DFT results

| Crystal | Case | Functional | Remark | F 1s BE (vs. E_vac of the adsorbate-free surface, one-point calibration to experiment) [eV] |
|---|---|---|---|---|
| fluorinated (001)-oriented m-HfO2 slab with 7.6 bridge-bonded F atoms per nm² | F atom (bonded to C, and to Hf of the surface) of intact adsorbed CF4, surface coverage 0.95 nm⁻² | r2SCAN ΔSCF on r2SCAN+rVV10 geometries | its lab check passed, but had no case like this; one of several forms of this termination; the surface is metastable, as it has a lower form | 694.87 |